Calculated properties

We ran mBEEF on Mn3Pb (P4mm) (remark: doubtful: it includes the strain energy of another functional's geometry) and found that its formation energy is 0.13 eV per atom. We ran TM on Ba₂TaO₄ (I4/mmm) and found that its formation energy is -2.92 eV per atom. When MnFeIr₂Co₂In₂ (P4̄m2) is calculated with BEEF-vdW, the formation energy is -0.02 eV per atom. When AlIn₃Ga₄As₆Sb₂ (Pm) is calculated with PBEsol, the formation energy is -0.21 eV per atom. When Ag₂TlSe₂ (I4/mmm) is calculated with AM05 (remark: doubtful: it includes the strain energy of another functional's geometry), the formation energy is -0.12 eV per atom. When InB3N3P (Amm2) is calculated with AM05 (remark: doubtful: it includes the strain energy of another functional's geometry), the formation energy is -0.27 eV per atom. We ran WC on Ba4AsSe3 (Pm-3m) and found that its formation energy is -1.72 eV per atom. We ran MS1 on C₂F₆Br₅SeTa (Cmc2₁) (remark: doubtful: it includes the strain energy of another functional's geometry) and found that its formation energy is -1.13 eV per atom. When TaNbN2 (Cm) is calculated with PET-OMAD-S (machine-learned potential), the formation energy is -0.89 eV per atom. We ran PET-OMAD-S+D3(BJ) (machine-learned potential) on AuScSe₂ (P3m1) and found that its formation energy is -0.88 eV per atom. We ran MACE-MPA-0 (machine-learned potential) on ZrMnSb (P4/nmm) (remark: doubtful: it relaxed to a cell whose proportions differ from the given one's by over 8%) and found that its formation energy is -0.41 eV per atom. We ran PBEsol on Pb2HfNbO6 (P4/mmm) and found that its formation energy is -2.28 eV per atom.